Calculated properties

With rev-vdW-DF2, we obtain for hexagonal TaZrSe2 (P-6m2, no. 187) (remark: without LO-TO splitting) a highest-frequency Γ mode without LO–TO splitting of 285 cm^-1.

With DFT (LDA), we obtain for orthorhombic Fe3Ni3Si2 (Pmmm, no. 47) ((100)-plane biaxial strain: +2%) a N(E) within ~0.2 eV of E_F of 0.697 states/eV per atom, a spin polarization near the Fermi level of -52.10 % and a maximum local spin moment of 2.154 μ_B.

With MACE-MPA-0 (machine-learned potential), we obtain for hexagonal Zn4InGaO7 (P63/mmc, no. 194) a V/N of 12.3 A^3/atom.

With PBE0@PBE, we obtain for rhombohedral Li8PtO6 (R-3, no. 148) (under 2.5 GPa pressure) a computed E_gap of 4.77 eV.